DFT results

Formula	Symmetry	System	Functional	Remark	Result
Rb5Na3S4	Pm	-	r2SCAN	-	hole effective mass mh* harmonically averaged over directions 2.406 m0
SrAl2S2Se2	Cccm	-	PBEsol+D3(BJ)	-	hole effective mass mh* harmonically averaged over directions 0.754 m0
Ba2SrAl2MoO9	P-3m1	-	r2SCAN	-	hole effective mass mh* harmonically averaged over directions 1.170 m0; maximum phonon frequency at Γ (simulation cell) 776.6 cm-1; formation energy referenced to the P-3m1 phases of Sr3Al2MoO9 and Ba3Al2MoO9 6.576 meV per atom
Cs2AcLaS3O	Pm	-	PBEsol	doubtful	hole effective mass mh* harmonically averaged over directions 0.845 m0
LiK2AlCl6	Fm-3m	-	LDA	doubtful	hole effective mass mh* harmonically averaged over directions 1.072 m0
La3O4At	P4/mmm	-	AM05	doubtful	hole effective mass mh* harmonically averaged over directions 2.196 m0
Sr2HfSe4	Pbam	-	r²SCAN+D3(BJ)	-	hole effective mass mh* harmonically averaged over directions 0.501 m0
Zn2Cd3In2S8	F222	-	PBEsol+D3	-	hole effective mass mh* harmonically averaged over directions 0.494 m0
Sr2NF	Fd-3m	-	PBEsol	doubtful	hole effective mass mh* harmonically averaged over directions 5.581 m0
FrPtH	Cmcm	-	optB88-vdW	doubtful	hole effective mass mh* harmonically averaged over directions 0.707 m0
SrCdOTe	Cmc2_1	-	r2SCAN	-	hole effective mass mh* harmonically averaged over directions 0.412 m0; maximum phonon frequency at Γ (simulation cell) 441.1 cm-1
Na2Mg2SbP	P4/nmm	2 + 2 superlattice	LAK	-	hole effective mass mh* harmonically averaged over directions 0.466 m0
LiAg3TiSeS3	R3m	-	r2SCAN	-	hole effective mass mh* harmonically averaged over directions 0.669 m0; maximum phonon frequency at Γ (simulation cell) 359.9 cm-1
Na2CaZnF6	Fm-3m	-	BEEF-vdW	doubtful	hole effective mass mh* harmonically averaged over directions 2.019 m0
ScInAl2N4	I-4	-	MS1	-	hole effective mass mh* harmonically averaged over directions 1.543 m0
Al4Se3S	Cm	-	r²SCAN+D3(BJ)	-	hole effective mass mh* harmonically averaged over directions 0.555 m0